First-principles data

The (010) surface of ZrPtSi2 (space group Pmc21) (20.8 Å film) was studied in r2SCAN meta-GGA, where its electronic density of states near the Fermi level (within about 0.2 eV) equals 0.549 states/eV per atom.

a (100)-oriented MnP-type PtSi surface (11.1 Å slab) was studied in revPBE, where its electronic density of states near the Fermi level (within about 0.2 eV) equals 0.299 states/eV per atom.

Within GGA-PBEsol, an atomically thin sheet of rhombohedral Mn2SbPSe6 (space group R3) (1 monolayer) is found to have an electronic density of states near the Fermi level (within about 0.2 eV) of 0.325 states/eV per atom, a near-EF spin polarization of 99.77 % and a largest local magnetic moment (spin contribution) of 3.977 Bohr magnetons.

FeB-type TiSi (space group Pnma) was studied in GGA-PBE, where its electronic density of states near the Fermi level (within about 0.2 eV) equals 0.313 states/eV per atom.

L12 ScPd3 (space group Pm-3m) was studied in WC, where its electronic density of states near the Fermi level (within about 0.2 eV) equals 0.663 states/eV per atom and its average Fermi velocity equals 3.687 10⁵ m/s.

a (0001)-oriented rhombohedral TaMo4 surface (space group R-3m) (13.7 Å slab) was studied in SCAN, where its electronic density of states near the Fermi level (within about 0.2 eV) equals 0.642 states/eV per atom.

CoAl6 (space group I4/mmm) was studied in GGA-PBEsol, where its electronic density of states near the Fermi level (within about 0.2 eV) equals 0.430 states/eV per atom.

a (111)-oriented cubic Co3Au surface (space group Pm-3m) (8.4 Å slab) was studied in GGA-PBEsol (remark: doubtful), where its electronic density of states near the Fermi level (within about 0.2 eV) equals 0.933 states/eV per atom and its near-EF spin polarization equals -60.04 %.